We ran r²SCAN+rVV10 on rescaled rev-vdW-DF2 geometries on Ir(111) with one top-layer Ir atom replaced by Al (remark: the same calculation in rev-vdW-DF2 missed its lab check on pure metals) and found that its formation energy of substitutional Al on the Ir site (referenced to the elemental solids) is -1.94 eV and its energy of segregation from the corresponding site 4.4 Å deep to this site (negative if favorable) is -0.49 eV.
We ran BEEF-vdW on rescaled rev-vdW-DF2 geometries on Ag in place of one Mo atom in the top plane of the stepped Mo(321) surface (remark: the same calculation in rev-vdW-DF2 missed its lab check on pure metals) and found that its formation energy of substitutional Ag on the Mo site (referenced to the elemental solids) is -0.24 eV and its energy of segregation from the corresponding site 4.0 Å deep to this site (negative if favorable) is -2.22 eV.
We ran r²SCAN+rVV10 on rescaled rev-vdW-DF2 geometries on Ge substituting for one Ni atom at a depth of 3.8 Å in Si-terminated NiSi₂(111) (remark: the same calculation in rev-vdW-DF2 missed its lab check on pure metals) and found that its formation energy of substitutional Ge on the Ni site, referenced to solid Ge and ferromagnetic solid Ni is 4.42 eV.
We ran BEEF-vdW on rescaled rev-vdW-DF2 geometries on Ga-substituted tetragonal WSi₂(112) (Si-terminated, one Si → Ga, site depth 4.4 Å) (remark: the same calculation in rev-vdW-DF2 missed its lab check on pure metals) and found that its substitution energy of Ga for Si (Ga referenced to gas-phase GaH₃ minus 3/2 H₂, Si to solid Si) is -0.62 eV.
When substitutional Zr at a site 4.3 Å below the Rh(111) surface is calculated with RPBE on rescaled rev-vdW-DF2 geometries (remark: the same calculation in rev-vdW-DF2 missed its lab check on pure metals), the formation energy of substitutional Zr on the Rh site (referenced to the elemental solids) is -2.09 eV.
When substitutional Ag at a top-layer Al site of the Al/Rh-terminated RhAl(110) surface is calculated with rev-vdW-DF2 (remark: this method missed its lab check on pure metals), the formation energy of substitutional Ag on the Al site (referenced to the elemental solids) is 1.90 eV and the energy of segregation from the corresponding site 4.3 Å deep to this site (negative if favorable) is -0.86 eV.
When substitutional Ge at a site 2.2 Å below the Ta(110) surface is calculated with r²SCAN+rVV10 on rescaled rev-vdW-DF2 geometries (remark: the same calculation in rev-vdW-DF2 missed its lab check on pure metals), the formation energy of substitutional Ge on the Ta site (referenced to the elemental solids) is -0.14 eV and the energy of segregation from the corresponding site 4.6 Å deep to this site (negative if favorable) is 0.36 eV.
When Ge in place of one Ru atom 4.3 Å below the Al-terminated RuAl(100) surface is calculated with r²SCAN+rVV10 on rescaled rev-vdW-DF2 geometries (remark: the same calculation in rev-vdW-DF2 missed its lab check on pure metals), the formation energy of substitutional Ge on the Ru site (referenced to the elemental solids) is 0.80 eV.
When Zn on Ti's site in amorphous Ti42C17N41 (mean over sites) is calculated with RPBE on r²SCAN geometries (remark: not checked against measurements; a learned potential made the glass), the E_sub with μ_Zn and μ_Ti set to the bulk elements is 3.49 eV.
When Ru on Ti's site in amorphous Ti38B25N37 (mean over sites) is calculated with RPBE on r²SCAN geometries (remark: not checked against measurements; a learned potential made the glass), the E_sub with μ_Ru and μ_Ti set to the bulk elements is 2.48 eV.
We ran r²SCAN+rVV10 on rescaled rev-vdW-DF2 geometries on one phosphorus atom incorporated in delta-phase Ni₂Si at the silicon lattice site 3.1 Å below the (100) surface terminated by nickel (cell edges b₀ < a₀ < c₀) (remark: the same calculation in rev-vdW-DF2 missed its lab check on pure metals; the clean slab may be magnetic) and found that its substitution energy of P for Si (P referenced to gas-phase PH₃ minus 3/2 H₂, Si to solid Si) is 0.03 eV.
When fluorine replacing one titanium atom 4.2 Å below the silicon-terminated (021) face of C49-TiSi₂ (axes a < c < b, F relaxes off the site) is calculated with BEEF-vdW on rescaled rev-vdW-DF2 geometries (remark: the same calculation in rev-vdW-DF2 missed its lab check on pure metals; the real surface would probably be partly covered by its own adatoms), the ΔE for host + HF(g) → host with F replacing one Ti + ½ H₂(g) + Ti(s) is 4.77 eV and the energy of segregation from the corresponding site 4.5 Å deep to this site (negative if favorable) is 0.49 eV.
When substitutional As at the Mo site 2.3 Å below the Mo/Si-terminated (110) surface of tetragonal MoSi₂ (relaxed As position: off-site) is calculated with BEEF-vdW on rescaled rev-vdW-DF2 geometries (remark: the same calculation in rev-vdW-DF2 missed its lab check on pure metals; metastable, as a structure with a displaced host atom lies lower), the substitution energy of As for Mo (As referenced to gas-phase AsH₃ minus 3/2 H₂, Mo to solid Mo) is 3.55 eV and the energy of segregation from the corresponding site 4.6 Å deep to this site (negative if favorable) is -0.99 eV.
When one Cu atom replacing one Al atom 4.7 Å under the Al-terminated (001) face of theta-phase CuAl₂ is calculated with BEEF-vdW on rescaled rev-vdW-DF2 geometries (remark: the same calculation in rev-vdW-DF2 missed its lab check on pure metals), the formation energy of substitutional Cu on the Al site (referenced to the elemental solids) is 0.25 eV.
We ran RPBE on rescaled rev-vdW-DF2 geometries on substitutional Cu at the Ti site 1.3 Å below the Al-terminated γ-TiAl(110) surface (orientation given in four-atom-cell notation) (remark: the same calculation in rev-vdW-DF2 missed its lab check on pure metals) and found that its formation energy of substitutional Cu on the Ti site (referenced to the elemental solids) is 0.52 eV and its energy of segregation from the corresponding site 4.2 Å deep to this site (negative if favorable) is 0.03 eV.
We ran RPBE on rescaled rev-vdW-DF2 geometries on the NiSi(111) slab with one Ag atom substituted at the Ni site 0.3 Å below its Ni/Si-terminated surface (cell edges b₀ < a₀ < c₀) (remark: the same calculation in rev-vdW-DF2 missed its lab check on pure metals) and found that its formation energy of substitutional Ag on the Ni site, referenced to solid Ag and ferromagnetic solid Ni is 1.13 eV and its energy of segregation from the corresponding site 4.0 Å deep to this site (negative if favorable) is -1.20 eV.
We ran r²SCAN+rVV10 on rescaled rev-vdW-DF2 geometries on Cu(100) with one top-layer Cu atom replaced by Pt (remark: the same calculation in rev-vdW-DF2 missed its lab check on pure metals) and found that its formation energy of substitutional Pt on the Cu site (referenced to the elemental solids) is -0.49 eV and its energy of segregation from the corresponding site 5.4 Å deep to this site (negative if favorable) is 0.12 eV.
When O_Si in CoSi₂(111) (Si termination, depth 4.5 Å) (relaxed O position: off-site) is calculated with r²SCAN+rVV10 on rescaled rev-vdW-DF2 geometries (remark: the same calculation in rev-vdW-DF2 missed its lab check on pure metals; the thin clean slab is slightly more stable with its upper planes slid; in this small cell a structure with slid planes lies lower), the formation energy of substitutional O on the Si site relative to H₂O(g) − H₂(g) and Si(s) is 3.09 eV.
We ran rev-vdW-DF2 on substitutional I at the Ru site 4.2 Å below the Ru/Si-terminated (110) surface of CsCl-type RuSi (remark: this method missed its lab check on pure metals) and found that its ΔE for host + HI(g) → host with I replacing one Ru + ½ H₂(g) + Ru(s) is 7.19 eV.
When S_Si in TaSi₂(101̄2) (Si termination, depth 0.4 Å) is calculated with BEEF-vdW on rescaled rev-vdW-DF2 geometries (remark: the same calculation in rev-vdW-DF2 missed its lab check on pure metals), the formation energy of substitutional S on the Si site relative to H₂S(g) − H₂(g) and Si(s) is -1.11 eV and the energy of segregation from the corresponding site 4.2 Å deep to this site (negative if favorable) is -2.02 eV.
When Ru on Ti's site in amorphous Ru50Ti50 (mean over sites) is calculated with PBEsol on r²SCAN geometries (remark: not checked against measurements; a learned potential made the glass; only 1 site gave a value), the E_sub with μ_Ru and μ_Ti set to the bulk elements is 0.87 eV.
We ran BEEF-vdW on rescaled rev-vdW-DF2 geometries on Ti in place of one Ru atom in the top plane of the Ru(0001) surface (remark: the same calculation in rev-vdW-DF2 missed its lab check on pure metals) and found that its formation energy of substitutional Ti on the Ru site (referenced to the elemental solids) is -1.37 eV and its energy of segregation from the corresponding site 4.2 Å deep to this site (negative if favorable) is -0.39 eV.
We ran RPBE on rescaled rev-vdW-DF2 geometries on the Ru_Sc defect 2.6 Å beneath the Al/Sc-terminated (111) surface of Al₃Sc (remark: the same calculation in rev-vdW-DF2 missed its lab check on pure metals) and found that its formation energy of substitutional Ru on the Sc site (referenced to the elemental solids) is 0.70 eV and its energy of segregation from the corresponding site 4.9 Å deep to this site (negative if favorable) is -0.69 eV.
When Hf on W's site in amorphous WN (mean over sites) is calculated with PBEsol on r²SCAN geometries (remark: not checked against measurements; a learned potential made the glass), the E_sub with μ_Hf and μ_W set to the bulk elements is -2.38 eV.
We ran BEEF-vdW on rescaled rev-vdW-DF2 geometries on the F_Si defect in the topmost plane of the Si-terminated (011) surface of PtSi (lattice constants ordered b < a < c, fluorine displaced from the site upon relaxation) (remark: the same calculation in rev-vdW-DF2 missed its lab check on pure metals; metastable, as the impurity lies over 1 eV lower away from the site) and found that its ΔE for host + HF(g) → host with F replacing one Si + ½ H₂(g) + Si(s) is 0.72 eV and its energy of segregation from the corresponding site 5.1 Å deep to this site (negative if favorable) is -1.41 eV.
When substitutional N at a site 4.6 Å below the Pt(111) surface (relaxed N position: off-site) is calculated with BEEF-vdW on rescaled rev-vdW-DF2 geometries (remark: the same calculation in rev-vdW-DF2 missed its lab check on pure metals), the substitution energy of N for Pt (N referenced to gas-phase NH₃ minus 3/2 H₂, Pt to solid Pt) is 3.29 eV.
When Br_Si in ZrSi₂(021) (Si termination, depth 0.4 Å) (axes c < a < b) is calculated with rev-vdW-DF2 (remark: this method missed its lab check on pure metals), the ΔE for host + HBr(g) → host with Br replacing one Si + ½ H₂(g) + Si(s) is -1.42 eV and the energy of segregation from the corresponding site 5.3 Å deep to this site (negative if favorable) is -3.03 eV.
When Cl in place of one Al atom 4.2 Å below the Al/Ni-terminated NiAl(110) surface is calculated with rev-vdW-DF2 (remark: this method missed its lab check on pure metals), the ΔE for host + HCl(g) → host with Cl replacing one Al + ½ H₂(g) + Al(s) is 4.22 eV.
When Al in place of one Mo atom 1.5 Å below the Si-terminated Mo3Si(110) surface is calculated with BEEF-vdW on rescaled rev-vdW-DF2 geometries (remark: the same calculation in rev-vdW-DF2 missed its lab check on pure metals), the formation energy of substitutional Al on the Mo site (referenced to the elemental solids) is 0.53 eV and the energy of segregation from the corresponding site 4.1 Å deep to this site (negative if favorable) is -0.19 eV.
We ran BEEF-vdW on rescaled rev-vdW-DF2 geometries on Mo in place of one W atom 2.2 Å below the W(110) surface (remark: the same calculation in rev-vdW-DF2 missed its lab check on pure metals) and found that its formation energy of substitutional Mo on the W site (referenced to the elemental solids) is -0.04 eV and its energy of segregation from the corresponding site 4.4 Å deep to this site (negative if favorable) is -0.01 eV.
When W in place of one Ti atom 2.2 Å below the TiN(100) surface is calculated with RPBE on rescaled rev-vdW-DF2 geometries (remark: the same calculation in rev-vdW-DF2 missed its lab check on pure metals), the formation energy of substitutional W on the Ti site (referenced to the elemental solids) is 3.32 eV and the energy of segregation from the corresponding site 4.2 Å deep to this site (negative if favorable) is -0.17 eV.
We ran r²SCAN+rVV10 on rescaled rev-vdW-DF2 geometries on C_Si in IrSi(011) (Si termination, depth 1.5 Å) (cell edges b₀ < a₀ < c₀) (remark: the same calculation in rev-vdW-DF2 missed its lab check on pure metals) and found that its formation energy of substitutional C at the Si site with respect to CH₄(g) − 2 H₂(g) and Si(s) is 5.07 eV and its energy of segregation from the corresponding site 4.5 Å deep to this site (negative if favorable) is -0.36 eV.